First-principles data

| formula | case | method | remark | result |
|---|---|---|---|---|
| amorphous oxide with a metal composition of In:Ga:Zn = 1:4:1 | Ga atom (bonded to 6 O at 1.91 to 2.26 Å), sample 4, generated by quenching, no defect introduced | r2SCAN with semicore states | such values missed their lab check; a learned potential made the glass | quadrupole coupling C_Q of ⁷¹Ga 17.9 MHz |
| amorphous In-Ga mixed oxide with a molar In-to-Ga ratio of 1:5 | Ga atom (bonded to 4 O; 2.82 Å from the defect) at interstitial H (charge -1; as a hydroxyl; nearest metals Ga at 2.5 Å, Ga at 2.6 Å, Ga at 2.8 Å, Ga at 3.0 Å and Ga at 3.2 Å) | LAK on r2SCAN geometries | such values missed their lab check; a learned potential made the glass; metals trap two of the electrons, and in HSE06 such forms are almost never as stable as charge +1; includes a lasting rearrangement of the glass | quadrupole coupling C_Q of ⁷¹Ga 12.0 MHz |
| amorphous-phase InGaZnO₄ | Ga atom (bonded to 4 O; 3.02 Å from the defect) at interstitial H (charge -1; as a hydroxyl; nearest metals Ga at 2.6 Å, Ga at 2.7 Å, In at 2.9 Å, Ga at 3.0 Å and Ga at 3.4 Å) | LAK on r2SCAN geometries | such values missed their lab check; a learned potential made the glass; metals trap two of the electrons, and in HSE06 such forms are almost never as stable as charge +1; includes a lasting rearrangement of the glass | quadrupole coupling C_Q of ⁷¹Ga -28.0 MHz |
| amorphous oxide with a metal composition of In:Ga:Zn = 3:2:1 | Ga atom (bonded to 4 O at 1.80 to 1.89 Å), sample 5, generated by quenching, no defect introduced | LAK on r2SCAN geometries | such values missed their lab check; a learned potential made the glass; the sign means little, as η is near 1 | quadrupole coupling C_Q of ⁷¹Ga 22.0 MHz |
| amorphous oxide with a metal composition of In:Ga:Zn = 2:3:1 | Ga atom (bonded to 5 O; 2.35 Å from the defect) at interstitial H (charge -1; as a hydroxyl; nearest metals Ga at 2.3 Å, In at 2.7 Å, In at 2.8 Å, In at 3.1 Å and Ga at 3.2 Å) | r²SCAN | such values missed their lab check; a learned potential made the glass; it may ionize in a larger cell; metals trap two of the electrons, and in HSE06 such forms are almost never as stable as charge +1 | quadrupole coupling C_Q of ⁷¹Ga 13.4 MHz; field-gradient asymmetry η 0.40 |
| amorphous oxide with a metal composition of In:Ga:Zn = 1:3:2 | Ga atom (bonded to 5 O; 3.86 Å from the defect) at an O vacancy (charge 0; the missing O was bonded to 1 In and 2 Ga; nearest metals Ga at 1.6 Å, Ga at 1.8 Å, In at 2.5 Å, Ga at 3.0 Å and Zn at 3.2 Å) | LAK on r2SCAN geometries | such values missed their lab check; a learned potential made the glass | quadrupole coupling C_Q of ⁷¹Ga 23.1 MHz |
| amorphous In-Ga mixed oxide with a molar In-to-Ga ratio of 1:2 | Ga atom (bonded to 4 O at 1.77 to 1.89 Å), sample 5, generated by quenching, no defect introduced | LAK on r2SCAN geometries | such values missed their lab check; a learned potential made the glass; the sign means little, as η is near 1 | quadrupole coupling C_Q of ⁷¹Ga -22.0 MHz |
| amorphous In-Ga mixed oxide with a molar In-to-Ga ratio of 2:1 | Ga atom (bonded to 4 O at 1.80 to 1.97 Å), sample 5, generated by quenching, no defect introduced | r2SCAN with semicore states | such values missed their lab check; a learned potential made the glass | quadrupole coupling C_Q of ⁷¹Ga 33.9 MHz |
| amorphous Ga-Zn mixed oxide with a molar Ga-to-Zn ratio of 5:1 | Ga atom (bonded to 4 O; 3.24 Å from the defect) at interstitial H (charge -1; as H on metal; nearest metals Ga at 1.5 Å, Ga at 2.7 Å, Ga at 2.8 Å, Ga at 3.2 Å and Zn at 3.4 Å) | r²SCAN | such values missed their lab check; a learned potential made the glass; usually not the lowest form at this charge | quadrupole coupling C_Q of ⁷¹Ga -15.3 MHz; field-gradient asymmetry η 0.16 |
| amorphous In-Ga-Zn oxide (In:Ga:Zn = 1:2:1) | Ga atom (bonded to 5 O; 3.35 Å from the defect) at an O vacancy holding two H (charge 0; as two H on metals; the missing O was bonded to 2 In, 1 Ga and 1 Zn; nearest metals Zn at 2.1 Å, In at 2.2 Å, Ga at 2.3 Å, In at 2.4 Å and In at 3.3 Å) | HSE06 on r2SCAN geometries | such values missed their lab check; a learned potential made the glass | quadrupole coupling C_Q of ⁷¹Ga -20.1 MHz |
| amorphous Ga-Zn mixed oxide with a molar Ga-to-Zn ratio of 2:1 | Ga atom (bonded to 5 O at 1.87 to 2.03 Å), sample 7, generated by quenching, no defect introduced | LAK on r2SCAN geometries | such values missed their lab check; a learned potential made the glass | quadrupole coupling C_Q of ⁷¹Ga 28.1 MHz |
| amorphous In-Ga-Zn oxide (In:Ga:Zn = 10:1:1) | Ga atom (with a share of the trapped electrons; neighbours O at 1.82, 1.85 and 1.88 Å; nearest metal In at 2.69 Å; 4.02 Å from the defect) at interstitial H (charge -1; as a hydroxyl; nearest metals In at 2.6 Å, In at 2.6 Å, In at 2.8 Å, In at 2.9 Å and Zn at 2.9 Å) | HSE06 on r2SCAN geometries | such values missed their lab check; a learned potential made the glass; metals trap two of the electrons, and in HSE06 such forms are almost never as stable as charge +1; includes a lasting rearrangement of the glass | quadrupole coupling C_Q of ⁷¹Ga 15.8 MHz; field-gradient asymmetry η 0.30 |
| amorphous Ga-Zn mixed oxide with a molar Ga-to-Zn ratio of 1:5 | Ga atom (bonded to 4 O; 2.87 Å from the defect) at an O vacancy (charge +2; the missing O was bonded to 2 Ga and 1 Zn; nearest metals Zn at 2.3 Å, Ga at 2.9 Å, Ga at 2.9 Å, Zn at 3.0 Å and Zn at 3.2 Å) | LAK on r2SCAN geometries | such values missed their lab check; a learned potential made the glass; includes a lasting rearrangement of the glass | quadrupole coupling C_Q of ⁷¹Ga 15.4 MHz |
| amorphous Ga-Zn oxide (Ga:Zn = 1:1) | Ga atom (bonded to 4 O at 1.81 to 1.92 Å) (the 5th highest in coupling of 6 such), defect-free, quenched sample 3 | LAK on r2SCAN geometries | such values missed their lab check; a learned potential made the glass | quadrupole coupling C_Q of ⁷¹Ga -16.3 MHz |
| amorphous Ga2O3 | Ga atom (bonded to 4 O at 1.79 to 1.89 Å) (the higher in coupling of 2 such), defect-free, quenched sample 6 | r2SCAN with semicore states | such values missed their lab check; a learned potential made the glass | quadrupole coupling C_Q of ⁷¹Ga 12.5 MHz |
| amorphous oxide with a metal composition of In:Ga:Zn = 3:1:2 | Ga atom (bonded to 4 O; 2.43 Å from the defect) at interstitial H (charge +1; as a hydroxyl; nearest metals In at 2.4 Å, In at 2.4 Å, Ga at 2.4 Å, Zn at 2.6 Å and Zn at 3.2 Å) | r²SCAN | such values missed their lab check; a learned potential made the glass | quadrupole coupling C_Q of ⁷¹Ga 10.6 MHz; field-gradient asymmetry η 0.65 |
| amorphous In-Ga mixed oxide with a molar In-to-Ga ratio of 1:1 | Ga atom (bonded to 6 O; 3.34 Å from the defect) at interstitial H (charge +1; as a hydroxyl; nearest metals Ga at 2.5 Å, In at 2.6 Å, In at 2.9 Å, Ga at 3.1 Å and Ga at 3.2 Å) | LAK on r2SCAN geometries | such values missed their lab check; a learned potential made the glass | quadrupole coupling C_Q of ⁷¹Ga -25.8 MHz |
| amorphous In-Ga-Zn oxide (In:Ga:Zn = 1:3:6) | Ga atom (bonded to 4 O; 3.30 Å from the defect) at an O vacancy holding one H (charge -1; as H on metal; the missing O was bonded to 2 Ga and 1 Zn; nearest metals Ga at 1.7 Å, Zn at 1.9 Å, Ga at 2.5 Å, Zn at 3.2 Å and Ga at 3.3 Å) | r²SCAN | such values missed their lab check; a learned potential made the glass; it may ionize in a larger cell; metals trap two of the electrons, and in HSE06 such forms are almost never as stable as charge +1 | quadrupole coupling C_Q of ⁷¹Ga 10.2 MHz; field-gradient asymmetry η 0.87 |